Relaxed structures from a DFT study of Bi on In's site in InAl3As4 (P-43m)

They can include metastable forms and reference structures, such as a clean host or a free molecule. Learned potentials proposed many of the starting structures, and made any amorphous part.

A periodic cell (Al18As24BiIn5, charge +1, net moment 1 μB), relaxed in HSE06:
48
Lattice="-5.7807 -5.7807 5.7807 -5.7807 5.7807 5.7807 -5.7807 0 -11.5614" pbc="T T T"
As -10.056 -1.492 -7.283
As -7.265 1.5 -7.277
Al -8.624 -2.851 -5.81
In -11.551 0.018 -5.788
In -5.755 0.002 -5.781
Al -8.629 2.877 -5.753
As -13.047 -1.489 -4.292
As -7.265 -1.486 -4.282
As -10.046 1.502 -4.285
As -9.969 -4.189 -4.206
As -13.14 4.2 -4.2
Al -11.576 -2.856 -2.864
Al -14.413 0.039 -2.922
Al -8.657 0.008 -2.896
Al -2.913 -0.015 -2.923
Al -11.518 2.875 -2.87
As -15.746 -1.581 -1.592
As -7.265 -4.265 -1.501
As -10.04 -1.494 -1.511
As -4.285 -1.493 -1.513
As -13.039 1.504 -1.5
As -7.276 1.508 -1.51
As -10.041 4.285 -1.501
Al -8.659 -2.884 -0.008
Bi -17.327 -0.003 -0.001
In -11.53 0.002 0
In -5.788 0.001 -0.014
Al -8.661 2.886 -0.007
As -10.052 -4.261 1.49
As -13.038 -1.49 1.5
As -7.282 -1.492 1.497
As -10.047 1.511 1.5
As -4.288 1.505 1.491
As -7.28 4.29 1.485
Al -11.553 -2.892 2.889
Al -5.755 -2.857 2.857
Al -14.409 -0.014 2.913
Al -8.667 0.008 2.883
Al -2.912 0.041 2.91
Al -11.554 2.891 2.877
Al -5.81 2.877 2.86
As -7.354 -4.195 4.203
As -10.054 -1.493 4.266
As -7.279 1.502 4.276
Al -8.698 2.876 5.742
Al -8.699 -2.853 5.801
In -11.557 -0.002 5.766
As -10.061 1.501 7.27

A periodic cell (Al18As24BiIn5), relaxed in HSE06:
48
Lattice="-5.7807 -5.7807 5.7807 -5.7807 5.7807 5.7807 -5.7807 0 -11.5614" pbc="T T T"
Al -8.688 0.012 -8.648
As -9.943 4.163 -7.388
As -10.061 -1.495 -7.268
As -7.257 1.494 -7.289
Bi -11.554 -5.779 -5.772
Al -8.63 -2.847 -5.776
In -11.551 0.017 -5.776
In -5.751 0.007 -5.792
Al -8.63 2.869 -5.772
As -13.045 -1.492 -4.285
As -7.251 -1.471 -4.272
As -10.045 1.514 -4.273
As -9.938 -4.151 -4.16
As -13.164 4.16 -4.158
Al -5.771 -2.879 -2.885
Al -11.555 -2.85 -2.86
Al -14.417 0.014 -2.9
Al -8.66 0.012 -2.889
Al -2.908 0.016 -2.914
Al -11.541 2.869 -2.852
As -7.261 -4.252 -1.476
As -10.046 -1.471 -1.487
As -4.258 -1.501 -1.511
As -13.051 1.499 -1.474
As -7.276 1.515 -1.507
As -10.033 4.281 -1.502
Al -8.66 -2.865 0.006
In -11.547 0.004 0.033
In -5.768 0.004 -0.025
Al -8.661 2.89 0.004
As -10.061 -4.252 1.486
As -13.062 -1.497 1.518
As -7.274 -1.468 1.497
As -10.046 1.518 1.518
As -4.272 1.498 1.49
As -7.287 4.282 1.509
Al -11.555 -2.88 2.894
Al -5.771 -2.853 2.869
Al -14.414 0.017 2.923
Al -8.663 0.014 2.899
Al -5.784 2.872 2.866
As -7.386 -4.154 4.176
As -10.067 -1.476 4.279
As -7.279 1.513 4.284
Al -8.694 -2.85 5.789
In -11.568 0.004 5.795
Al -8.694 2.868 5.783
As -10.066 1.491 7.297

A periodic cell (Al18As24BiIn5, charge -1, net moment 1 μB), relaxed in HSE06:
48
Lattice="-5.7807 -5.7807 5.7807 -5.7807 5.7807 5.7807 -5.7807 0 -11.5614" pbc="T T T"
Al -8.679 0.023 -8.656
As -9.901 4.11 -7.436
As -10.045 -1.475 -7.278
As -7.246 1.496 -7.284
Al -8.647 -2.839 -5.768
In -11.553 -0.005 -5.775
In -5.734 0.014 -5.788
Al -8.621 2.878 -5.768
Bi -11.551 5.563 -5.764
As -13.061 -1.476 -4.27
As -7.25 -1.466 -4.276
As -10.049 1.516 -4.281
As -10.015 -4.15 -4.233
As -13.215 4.103 -4.107
Al -5.776 -2.878 -2.881
Al -11.551 -2.842 -2.873
Al -14.428 0.023 -2.892
Al -8.668 0.016 -2.896
Al -2.857 0.058 -2.865
Al -11.533 2.878 -2.845
As -7.287 -4.254 -1.492
As -10.054 -1.464 -1.485
As -4.25 -1.489 -1.523
As -13.052 1.508 -1.467
As -7.278 1.523 -1.515
As -10.02 4.292 -1.508
Al -8.66 -2.861 0.006
In -11.558 0.011 0.04
In -5.76 0.013 -0.035
Al -8.662 2.889 0.007
As -10.035 -4.253 1.503
As -13.071 -1.487 1.532
As -7.264 -1.463 1.492
As -10.049 1.521 1.528
As -4.269 1.508 1.477
As -7.3 4.295 1.513
Al -11.548 -2.879 2.89
Al -5.775 -2.843 2.885
Al -8.651 0.017 2.903
Al -14.465 0.059 2.873
Al -5.791 2.879 2.853
As -7.306 -4.158 4.249
As -10.066 -1.469 4.281
As -7.272 1.517 4.29
Al -8.675 -2.842 5.778
In -11.581 0.012 5.79
Al -8.704 2.874 5.78
As -10.079 1.495 7.296

A periodic cell (Al18As24BiIn5, charge -2), relaxed in HSE06:
48
Lattice="-5.7807 -5.7807 5.7807 -5.7807 5.7807 5.7807 -5.7807 0 -11.5614" pbc="T T T"
As -7.272 1.523 -7.268
Al -8.65 -2.787 -5.828
In -11.558 0.001 -5.778
In -5.73 0.032 -5.796
Al -8.702 2.941 -5.777
Bi -11.073 5.307 -5.289
As -7.247 -1.454 -4.297
As -10.052 1.51 -4.278
As -9.924 -3.955 -4.143
Al -5.809 -2.876 -2.875
Al -11.607 -2.791 -2.868
Al -8.677 -0.003 -2.901
Al -11.55 2.945 -2.928
Al -2.804 0.117 -2.823
As -4.262 -1.475 -1.561
As -7.326 -4.292 -1.525
As -10.068 -1.457 -1.47
As -13.043 1.535 -1.496
As -7.279 1.522 -1.524
As -10.039 4.273 -1.496
Al -8.651 -2.864 -0.006
In -11.585 0.019 0.038
In -5.762 0.003 -0.035
Al -8.671 2.891 0.012
As -4.274 1.534 1.442
As -10.012 -4.257 1.505
As -13.066 -1.51 1.528
As -7.267 -1.473 1.497
As -10.07 1.528 1.53
As -7.321 4.31 1.506
As -1.74 -1.662 1.64
Al -14.553 0.003 2.791
Al -5.816 2.874 2.817
Al -11.524 -2.875 2.885
Al -5.859 -2.92 2.941
Al -8.676 0.011 2.884
Al -2.917 0.064 2.887
As -4.3 -1.458 4.235
As -10.051 -1.48 4.29
As -7.292 1.513 4.273
As -7.131 -4.367 4.414
Al -8.602 -2.921 5.695
Al -8.746 2.873 5.746
In -11.593 0.017 5.771
As -7.324 -1.458 7.262
As -10.115 1.519 7.281
Al -8.67 0.063 8.647
As -9.919 -1.662 9.816

A periodic cell (Al18As24BiIn5, charge +2), relaxed in DD-RSH-CAM:
48
Lattice="-5.7807 -5.7807 5.7807 -5.7807 5.7807 5.7807 -5.7807 0 -11.5614" pbc="T T T"
As -7.283 1.515 -7.268
Al -8.631 -2.857 -5.827
In -5.779 -0.008 -5.764
Al -8.636 2.876 -5.722
As -13.066 -1.496 -4.274
As -7.293 -1.511 -4.271
As -10.052 1.494 -4.278
As -10.009 -4.236 -4.241
Al -11.595 -2.858 -2.857
Al -8.663 0 -2.886
Al -2.929 -0.047 -2.924
Al -11.503 2.875 -2.868
Al -5.779 2.877 -2.881
As -15.782 -1.541 -1.555
As -7.285 -4.272 -1.515
As -10.037 -1.518 -1.515
As -4.302 -1.501 -1.51
As -13.044 1.513 -1.511
As -7.291 1.506 -1.504
As -10.053 4.285 -1.494
Al -8.67 -2.907 -0.002
In -11.53 -0.004 -0.011
In -5.806 -0.005 0
Al -8.669 2.883 -0.002
As -10.055 -4.273 1.51
As -13.035 -1.497 1.501
As -7.301 -1.516 1.508
As -1.554 -1.537 1.549
As -10.049 1.506 1.5
As -4.298 1.513 1.507
As -7.284 4.288 1.486
Al -5.747 -2.858 2.851
Al -14.409 -0.047 2.918
Al -8.677 0 2.881
Al -2.922 0.065 2.921
Al -11.562 2.878 2.874
Al -5.837 2.877 2.863
As -7.333 -4.234 4.236
As -10.045 -1.515 4.263
As -4.272 -1.502 4.266
As -7.289 1.496 4.274
Al -8.703 2.877 5.719
Al -8.71 -2.856 5.824
In -11.557 -0.007 5.752
In -5.778 0.011 5.774
As -10.057 1.516 7.263
Al -8.639 0.064 8.635
Bi -11.56 -0.002 11.554

A periodic cell (Al18As24BiIn5, charge +1, net moment 1 μB), relaxed in DD-RSH-CAM:
48
Lattice="-5.7807 -5.7807 5.7807 -5.7807 5.7807 5.7807 -5.7807 0 -11.5614" pbc="T T T"
As -10.054 -1.494 -7.285
As -7.269 1.504 -7.283
Al -8.624 -2.851 -5.811
In -11.552 0.021 -5.785
In -5.756 0.005 -5.778
Al -8.629 2.876 -5.755
As -13.05 -1.495 -4.289
As -7.268 -1.492 -4.279
As -10.04 1.506 -4.28
As -9.964 -4.185 -4.201
As -13.144 4.194 -4.196
Al -11.575 -2.856 -2.864
Al -14.413 0.037 -2.922
Al -8.657 0.005 -2.896
Al -2.913 -0.018 -2.924
Al -11.517 2.876 -2.87
As -15.744 -1.583 -1.594
As -7.269 -4.261 -1.508
As -10.038 -1.496 -1.513
As -4.283 -1.495 -1.515
As -13.043 1.508 -1.507
As -7.28 1.512 -1.517
As -10.039 4.283 -1.503
Al -8.659 -2.885 -0.009
Bi -17.329 0 0.001
In -11.531 0.005 0.002
In -5.79 0.004 -0.012
Al -8.661 2.885 -0.008
As -10.046 -4.257 1.495
As -13.042 -1.496 1.503
As -7.286 -1.498 1.5
As -10.041 1.515 1.505
As -4.283 1.509 1.496
As -7.283 4.284 1.489
Al -11.552 -2.891 2.889
Al -5.753 -2.857 2.857
Al -14.409 -0.016 2.912
Al -8.666 0.005 2.883
Al -2.912 0.038 2.91
Al -11.552 2.892 2.877
Al -5.809 2.877 2.86
As -7.358 -4.191 4.196
As -10.052 -1.495 4.264
As -7.283 1.506 4.269
Al -8.698 2.875 5.741
Al -8.699 -2.854 5.799
In -11.558 0.001 5.768
As -10.056 1.505 7.275

A periodic cell (Al18As24BiIn5), relaxed in DD-RSH-CAM:
48
Lattice="-5.7807 -5.7807 5.7807 -5.7807 5.7807 5.7807 -5.7807 0 -11.5614" pbc="T T T"
As -9.952 4.169 -7.382
As -10.058 -1.488 -7.269
As -7.262 1.489 -7.284
Bi -11.552 -5.777 -5.766
Al -8.632 -2.855 -5.787
In -11.551 0.023 -5.773
In -5.744 0.008 -5.783
Al -8.63 2.873 -5.772
As -13.05 -1.489 -4.283
As -7.258 -1.478 -4.277
As -10.038 1.515 -4.272
As -9.942 -4.15 -4.162
As -13.16 4.16 -4.162
Al -11.567 -2.857 -2.863
Al -5.774 -2.878 -2.888
Al -14.423 0.016 -2.895
Al -8.659 0.007 -2.891
Al -2.906 0.012 -2.91
Al -11.532 2.874 -2.856
As -7.267 -4.248 -1.483
As -10.051 -1.478 -1.498
As -4.263 -1.502 -1.51
As -13.044 1.5 -1.484
As -7.277 1.514 -1.511
As -10.029 4.279 -1.499
Al -8.66 -2.86 0.002
In -11.544 0.002 0.034
In -5.77 0.007 -0.018
Al -8.659 2.886 0.005
As -10.051 -4.245 1.491
As -13.063 -1.501 1.523
As -7.274 -1.477 1.504
As -10.045 1.519 1.522
As -4.272 1.507 1.495
As -7.288 4.284 1.507
Al -11.552 -2.881 2.895
Al -5.765 -2.857 2.875
Al -14.419 0.016 2.919
Al -8.661 0.011 2.898
Al -2.905 0.014 2.907
Al -5.79 2.877 2.869
As -7.377 -4.163 4.184
As -10.063 -1.479 4.277
As -7.283 1.515 4.283
Al -8.69 -2.851 5.79
In -11.568 0.006 5.79
Al -8.695 2.869 5.781
As -10.066 1.492 7.297

A periodic cell (Al18As24BiIn5, charge -1, net moment 1 μB), relaxed in DD-RSH-CAM with forces of up to 0.11 eV/Å left:
48
Lattice="-5.7807 -5.7807 5.7807 -5.7807 5.7807 5.7807 -5.7807 0 -11.5614" pbc="T T T"
Al -8.677 0.025 -8.658
As -9.908 4.117 -7.429
As -10.042 -1.475 -7.281
As -7.248 1.496 -7.282
Al -8.647 -2.842 -5.771
In -11.553 -0.004 -5.775
In -5.735 0.013 -5.786
Al -8.623 2.88 -5.767
Bi -11.552 5.583 -5.764
As -13.064 -1.475 -4.268
As -7.254 -1.469 -4.276
As -10.048 1.516 -4.281
As -10.016 -4.154 -4.235
As -13.209 4.108 -4.112
Al -5.777 -2.879 -2.882
Al -11.554 -2.844 -2.874
Al -14.43 0.025 -2.889
Al -8.668 0.016 -2.896
Al -2.857 0.055 -2.865
Al -11.53 2.879 -2.846
As -7.288 -4.254 -1.493
As -10.054 -1.468 -1.489
As -4.251 -1.49 -1.524
As -13.05 1.51 -1.47
As -7.278 1.522 -1.515
As -10.018 4.291 -1.507
Al -8.66 -2.862 0.006
In -11.557 0.01 0.038
In -5.761 0.012 -0.033
Al -8.662 2.887 0.007
As -10.034 -4.253 1.504
As -13.07 -1.488 1.532
As -7.264 -1.467 1.496
As -10.049 1.52 1.528
As -4.271 1.51 1.48
As -7.3 4.295 1.512
Al -11.548 -2.88 2.891
Al -5.771 -2.846 2.887
Al -8.651 0.017 2.903
Al -14.465 0.056 2.873
Al -5.793 2.881 2.854
As -7.304 -4.162 4.251
As -10.061 -1.472 4.28
As -7.273 1.517 4.29
Al -8.673 -2.844 5.781
In -11.58 0.011 5.788
Al -8.704 2.876 5.777
As -10.078 1.495 7.294

A periodic cell (Al18As24BiIn5, charge -2), relaxed in DD-RSH-CAM:
48
Lattice="-5.7807 -5.7807 5.7807 -5.7807 5.7807 5.7807 -5.7807 0 -11.5614" pbc="T T T"
As -7.273 1.523 -7.267
Al -8.651 -2.785 -5.833
In -11.557 0.001 -5.778
In -5.728 0.031 -5.795
Al -8.702 2.942 -5.778
Bi -11.08 5.314 -5.294
As -7.249 -1.456 -4.297
As -10.05 1.513 -4.278
As -9.929 -3.955 -4.149
Al -5.81 -2.877 -2.875
Al -11.611 -2.79 -2.869
Al -8.678 -0.004 -2.901
Al -11.55 2.946 -2.928
Al -2.799 0.116 -2.819
As -4.261 -1.473 -1.563
As -7.327 -4.292 -1.526
As -10.067 -1.46 -1.472
As -13.042 1.537 -1.497
As -7.279 1.521 -1.524
As -10.037 4.272 -1.498
Al -8.65 -2.864 -0.005
In -11.586 0.018 0.037
In -5.762 0.003 -0.033
Al -8.671 2.89 0.012
As -4.274 1.538 1.443
As -10.008 -4.258 1.509
As -13.069 -1.511 1.53
As -7.266 -1.476 1.502
As -10.071 1.527 1.53
As -7.322 4.311 1.505
As -1.739 -1.658 1.636
Al -14.554 0.004 2.791
Al -5.82 2.874 2.818
Al -11.524 -2.876 2.885
Al -5.857 -2.924 2.944
Al -8.676 0.01 2.885
Al -2.916 0.068 2.885
As -4.299 -1.457 4.231
As -10.046 -1.485 4.291
As -7.293 1.512 4.273
As -7.119 -4.378 4.427
Al -8.597 -2.926 5.697
Al -8.746 2.874 5.742
In -11.591 0.017 5.769
As -7.328 -1.456 7.264
As -10.114 1.521 7.28
Al -8.672 0.067 8.649
As -9.926 -1.656 9.819
